Calculated properties

crystal, method, N-C distance in the transition state (breaking bond) [Å], magnitude of the transition state's imaginary frequency (rigid slab) [cm-1], net Bader charge on the adsorbate in the transition state [e], zero-point correction to the forward barrier [eV]
dissociation of adsorbed CH2NCH into adsorbed CH2 and HCN on the Al-terminated Ni2Al3(10-11) surface, rev-vdW-DF2, 2.04, 361, -3.13, -0.12
CH3N(CH3)CH2CHN(CH3)CH3(ads) → CH3N(CH3)CH2CH(ads) + N(CH3)2(ads) on mixed-terminated (Co/Si) CoSi2(110), rev-vdW-DF2, 2.13, 377, -1.07, -0.11